DFT results

- CdSiBr6 [R-3]: HSE06 hybrid DFT (remark: doubtful) hole effective mass mh* harmonically averaged over directions 1.177 m0
- CsRb₃N₆I₂ [P4]: HSE06 hybrid DFT hole effective mass mh* harmonically averaged over directions 1.353 m0, ΔH_mix relative to Rb₂N₃I (P4/mbm) and Cs₂N₃I (P4/mbm) 2.821 meV atom⁻¹
- InGa4As2P3 [R3m]: DFT (PBEsol) hole effective mass mh* harmonically averaged over directions 0.140 m0
- IrSiSe [P2₁/c]: DFT (PBEsol) (remark: doubtful: two programs disagree under PBEsol) hole effective mass mh* harmonically averaged over directions 0.332 m0
- In₄Ga₂P₅As [P3m1]: r2SCAN meta-GGA hole effective mass mh* harmonically averaged over directions 0.196 m0
- KHBrI [Pm]: MVS (remark: doubtful) hole effective mass mh* harmonically averaged over directions 0.860 m0
- InAlO₃ [Cmc2₁]: HSE06+D3(BJ) (remark: doubtful) hole effective mass mh* harmonically averaged over directions 1.615 m0
- Cs₃NbSeTe₃ [R3m]: HLE17 hole effective mass mh* harmonically averaged over directions 1.637 m0
- La₂Br₄ICl [Amm2]: HSE06 hybrid DFT (remark: doubtful: it relaxed to a cell whose proportions differ from the given one's by over 8%) hole effective mass mh* harmonically averaged over directions 1.257 m0, arithmetic mean of the Voigt and Reuss shear moduli 5.33 GPa, VRH-averaged elastic modulus E 13.41 GPa, maximum phonon frequency at Γ (simulation cell) 221.6 cm⁻¹, ΔH_mix relative to LaBr₂I (Cmcm) and LaBr₂Cl (Cmcm) 4.255 meV atom⁻¹, Poisson's ratio νH in the Hill approximation 0.259
- Cs₃RbSr₂Ca₂As₄ [Fmm2]: r2SCAN meta-GGA hole effective mass mh* harmonically averaged over directions 0.985 m0, maximum phonon frequency at Γ (simulation cell) 203.8 cm⁻¹, ΔH_mix relative to Rb₂SrCaAs₂ (P-4m2) and Cs₂SrCaAs₂ (P-4m2) 1.731 meV atom⁻¹
- HfZrN₂O [I4mm]: r2SCAN meta-GGA (remark: doubtful) hole effective mass mh* harmonically averaged over directions 0.600 m0
- Hg4Mg2SeTe5 [Cm]: r2SCAN meta-GGA hole effective mass mh* harmonically averaged over directions 0.108 m0, maximum phonon frequency at Γ (simulation cell) 257.0 cm⁻¹
- Cs₃Ag₃P₂ [R-3m]: DFT (PBEsol) hole effective mass mh* harmonically averaged over directions 1.028 m0, arithmetic mean of the Voigt and Reuss shear moduli 8.43 GPa, VRH-averaged elastic modulus E 22.60 GPa, C11 35.83 GPa, C12 12.13 GPa
- RbBiCl3F [Cm]: r2SCAN meta-GGA (remark: doubtful) hole effective mass mh* harmonically averaged over directions 2.370 m0
- BaSrHgP₂ [Cmc2₁]: DFT (PBEsol) hole effective mass mh* harmonically averaged over directions 0.258 m0, arithmetic mean of the Voigt and Reuss shear moduli 28.08 GPa, VRH-averaged elastic modulus E 70.22 GPa, Poisson's ratio νH in the Hill approximation 0.250, longitudinal sound speed in the polycrystalline material 3.776 km s⁻¹
- NaAlSn2O6 [R3]: r2SCAN meta-GGA hole effective mass mh* harmonically averaged over directions 3.137 m0, maximum phonon frequency at Γ (simulation cell) 747.0 cm⁻¹
- BiGaS₃ [P2₁/m]: r2SCAN meta-GGA hole effective mass mh* harmonically averaged over directions 1.558 m0
- Pb₇Se₆Te [R3m]: TASK hole effective mass mh* harmonically averaged over directions 0.970 m0
- NaCuInGaTe₄ [I-4]: r2SCAN+rVV10+SOC hole effective mass mh* harmonically averaged over directions 0.190 m0
- KLi₂Sb [Fm-3m]: AK13 hole effective mass mh* harmonically averaged over directions 0.412 m0
- Ba₆MgZnSe₈ [R32]: DFT (PBEsol) hole effective mass mh* harmonically averaged over directions 0.531 m0, arithmetic mean of the Voigt and Reuss shear moduli 20.71 GPa, VRH-averaged elastic modulus E 52.69 GPa, C11 74.32 GPa, C12 25.54 GPa
- ordered Ga₀.₅Al₀.₅N [P3m1], keeping the InAlN₂ lattice: DFT-LDA hole effective mass mh* harmonically averaged over directions 0.506 m0
- YHI₂ [P6₃/mmc]: rVV10+SOC hole effective mass mh* harmonically averaged over directions 1.226 m0
- Ag₂CaPbCl₆ [R3]: DFT (PBEsol) (remark: doubtful) hole effective mass mh* harmonically averaged over directions 1.302 m0